When ReO2 in Pbcn is calculated with r²SCAN, the average self-force constant of Re is 620 N/m and the average self-force constant of O is 294 N/m.
We ran HSE06 + spin-orbit coupling on n-type carriers in cubic InN and found that its absolute Seebeck coefficient S(T = 900 K) at doping level N = 1e+18 cm⁻³ is -192 uV/K and its absolute Seebeck coefficient S(T = 900 K) at doping level N = 1e+19 cm⁻³ is -129 uV/K.
When BiTeSe in C2/m, monoclinic is calculated with r²SCAN and r²SCAN+rVV10, the static dielectric constant ε0 is 47.8.
When YCu2ScTe4 in P2/m, monoclinic is calculated with HSE06 + spin-orbit coupling, the intrinsic thermopower along the third most conductive direction at room temperature is 221 uV/K, the intrinsic thermopower along the third most conductive direction at 600 K is 166 uV/K and the intrinsic thermopower along the third most conductive direction at 900 K is 125 uV/K.
When La3CuSiSe7 in P63, hexagonal is calculated with r²SCAN+rVV10, the heat capacity per unit mass at constant volume and 298 K is 0.266 J g⁻¹ K⁻¹.
When SnWO4 in P21/c, monoclinic is calculated with r²SCAN, the heat capacity per unit mass at constant volume and 298 K is 0.315 J g⁻¹ K⁻¹.
We ran r²SCAN + spin-orbit coupling on valence-band holes in SrSnTe2 in P4/mmm, tetragonal (remark: The undoped crystal's own electrons and holes change the coefficient by 10 μV/K or more up to 10¹⁸ per cm³ at 600 K and up to 10¹⁹ at 900 K, and the second set's often at heavier doping and lower temperature too. Those values hang on the gap, and on giving electrons and holes the same relaxation time. r2SCAN usually makes a gap too narrow. HSE06 gives these bands a gap of 0.50 eV) and found that its maximum power factor per unit relaxation time (PF/τ) for Seebeck magnitudes ≥ 100 μV/K at room temperature is 2.4 ×10¹⁰ W/(m K² s), its maximum power factor per unit relaxation time (PF/τ) for Seebeck magnitudes ≥ 100 μV/K at 600 K is 44 ×10¹⁰ W/(m K² s) and its maximum power factor per unit relaxation time (PF/τ) for Seebeck magnitudes ≥ 100 μV/K at 900 K is 88 ×10¹⁰ W/(m K² s).
When YCr(BO3)2 in R-3, rhombohedral (at 600 K) is calculated with r²SCAN+U, the cubic force at classical thermal amplitudes (% of harmonic) is 18, the percentage share of four-phonon interactions in the scattering of heat-conducting phonons is 8 and the coherences' conductivity κC as a percentage of total lattice thermal conductivity is 8.